Calculated properties

monoclinic Zr$_2$Mo$_2$C$_3$ [No. 12] was studied in DFT (r2SCAN), where its B$_0$ equals 217 GPa.